{"formula": "monoclinic GeTe2 (germanium ditelluride)", "sg": "P2_1/c", "xc": "r2SCAN+rVV10", "density [g/cm³]": 5.05, "energy above competing phases [meV/atom]": 29, "cohesive energy [eV/atom]": 3.04}
{"formula": "CaO (burnt lime)", "xc": "r2SCAN+U", "density [g/cm³]": 3.38, "energy above competing phases [meV/atom]": -965, "experiment": "density 3.32 g/cm³ (lime, cubic)"}
{"formula": "monoclinic MoTa2Te6", "sg": "C2/m", "xc": "r2SCAN+D4", "density [g/cm³]": 8.40, "energy above competing phases [meV/atom]": 17, "states at Fermi level [per eV per atom]": 0.27}
{"formula": "La4PtO8", "sg": "C2/m", "xc": "r2SCAN+U+rVV10", "density [g/cm³]": 7.62, "energy above competing phases [meV/atom]": 80}
{"formula": "triclinic VTa8Tm7C16", "sg": "P-1", "xc": "GGA-PBEsol", "density [g/cm³]": 12.29, "energy above competing phases [meV/atom]": 40, "states at Fermi level [per eV per atom]": 0.23}
{"formula": "cubic perovskite potassium bismuthate", "sg": "Pm-3m", "xc": "r2SCAN+rVV10", "density [g/cm³]": 6.76, "energy above competing phases [meV/atom]": 55, "cohesive energy [eV/atom]": 3.69, "states at Fermi level [per eV per atom]": 0.37}
{"formula": "monoclinic Sb2AsSe2", "sg": "C2/m", "xc": "r2SCAN+rVV10", "density [g/cm³]": 5.93, "energy above competing phases [meV/atom]": -4, "cohesive energy [eV/atom]": 3.00}
{"formula": "Ba3CaNb2O9", "sg": "P-3m1", "xc": "r²SCAN", "density [g/cm³]": 5.87, "energy above competing phases [meV/atom]": -58, "cohesive energy [eV/atom]": 6.34}
{"formula": "SrNi2V2O8", "sg": "I41cd", "xc": "r2SCAN+U", "density [g/cm³]": 4.67, "energy above competing phases [meV/atom]": -8}
{"formula": "trigonal Mg32Bi15AsO72", "sg": "P3", "xc": "r²SCAN", "density [g/cm³]": 6.25, "energy above competing phases [meV/atom]": 9, "cohesive energy [eV/atom]": 4.52}
{"formula": "monoclinic KZnPO4 (potassium zinc orthophosphate)", "sg": "P2_1", "xc": "r²SCAN", "density [g/cm³]": 3.30, "energy above competing phases [meV/atom]": -37, "cohesive energy [eV/atom]": 4.74}
{"formula": "tetragonal ordered Hg0.4Cd0.4Zn0.2Se", "sg": "I-4m2", "xc": "r2SCAN+rVV10", "density [g/cm³]": 6.60, "energy above competing phases [meV/atom]": 23, "cohesive energy [eV/atom]": 2.47}
{"formula": "tetragonal InZn2AgS4", "sg": "I-4", "xc": "r2SCAN+rVV10", "density [g/cm³]": 4.63, "energy above competing phases [meV/atom]": 11, "cohesive energy [eV/atom]": 3.42}
{"formula": "monoclinic Ru2BaO8", "sg": "C2/m", "xc": "r2SCAN+U", "density [g/cm³]": 4.30, "energy above competing phases [meV/atom]": 181}
{"formula": "tetragonal Pd2ScCa", "sg": "P4/mmm", "xc": "r²SCAN", "density [g/cm³]": 6.27, "energy above competing phases [meV/atom]": -7, "cohesive energy [eV/atom]": 4.39, "states at Fermi level [per eV per atom]": 0.53}
{"formula": "orthorhombic W3Ta4Ti", "sg": "Pmmm", "xc": "r²SCAN", "density [g/cm³]": 16.23, "energy above competing phases [meV/atom]": 22, "cohesive energy [eV/atom]": 7.59, "states at Fermi level [per eV per atom]": 0.84}
{"formula": "FeGa", "sg": "Pm-3m", "case": "no spin", "xc": "r²SCAN", "density [g/cm³]": 8.96, "cohesive energy [eV/atom]": 3.52, "states at Fermi level [per eV per atom]": 1.587}
{"formula": "monoclinic Ga4Nd3LaO12", "sg": "Pm", "xc": "r²SCAN", "density [g/cm³]": 7.44, "energy above competing phases [meV/atom]": 2}
{"formula": "hexagonal Ta4SrO11", "sg": "P6_322", "xc": "r2SCAN+rVV10", "density [g/cm³]": 7.87, "energy above competing phases [meV/atom]": -11, "cohesive energy [eV/atom]": 7.43}
{"formula": "tetragonal Pt2CuS4", "sg": "I4_1/amd", "xc": "HSE", "density [g/cm³]": 7.80, "energy above competing phases [meV/atom]": 81}
{"formula": "SrTeO4", "sg": "Pbcn", "xc": "r²SCAN", "density [g/cm³]": 5.01, "energy above competing phases [meV/atom]": -112, "cohesive energy [eV/atom]": 4.53}
{"formula": "orthorhombic InSmS3", "sg": "Pmc2_1", "xc": "r²SCAN", "density [g/cm³]": 5.14, "energy above competing phases [meV/atom]": 19, "experiment": "InSmS3 (orthorhombic, Pbam): density 5.08 g/cm³ (directly measured density)"}
{"formula": "tetragonal Cu4ErP2", "sg": "P4_2/mnm", "xc": "r²SCAN", "density [g/cm³]": 8.30, "energy above competing phases [meV/atom]": -6, "states at Fermi level [per eV per atom]": 0.22}
{"formula": "trigonal Zr2YN3", "sg": "P-3m1", "xc": "r²SCAN", "density [g/cm³]": 6.79, "energy above competing phases [meV/atom]": 9, "cohesive energy [eV/atom]": 6.94, "states at Fermi level [per eV per atom]": 0.26}
{"formula": "tetragonal TiScAs2", "sg": "P4/mmm", "case": "NM calculation", "xc": "r²SCAN", "density [g/cm³]": 5.36, "cohesive energy [eV/atom]": 4.85, "states at Fermi level [per eV per atom]": 0.545}
{"formula": "La2SiO4(CN2)", "sg": "P21/c", "xc": "r²SCAN", "density [g/cm³]": 5.06, "energy above competing phases [meV/atom]": -26, "cohesive energy [eV/atom]": 6.72}
{"formula": "Na4CdP2", "sg": "R-3m", "xc": "r²SCAN", "density [g/cm³]": 2.40, "energy above competing phases [meV/atom]": 1, "cohesive energy [eV/atom]": 2.20}
{"formula": "tetragonal Ir5MnMg2B2", "sg": "P4/mbm", "xc": "r²SCAN", "density [g/cm³]": 13.97, "energy above competing phases [meV/atom]": -31, "cohesive energy [eV/atom]": 5.98, "states at Fermi level [per eV per atom]": 0.28}
{"formula": "BiScS3", "sg": "R3c", "xc": "r²SCAN", "density [g/cm³]": 4.84, "energy above competing phases [meV/atom]": 38, "cohesive energy [eV/atom]": 4.31}
{"formula": "orthorhombic KSi2N3", "sg": "Cmc2_1", "xc": "r²SCAN", "density [g/cm³]": 3.40, "energy above competing phases [meV/atom]": 21, "cohesive energy [eV/atom]": 5.20}
{"formula": "orthorhombic CaFeO5As", "sg": "P2_12_12_1", "xc": "r2SCAN+U", "density [g/cm³]": 4.15, "energy above competing phases [meV/atom]": 49}
{"formula": "monoclinic GaIn2BiS6", "sg": "P2_1/m", "xc": "r2SCAN+rVV10", "density [g/cm³]": 4.99, "energy above competing phases [meV/atom]": -3, "cohesive energy [eV/atom]": 3.65}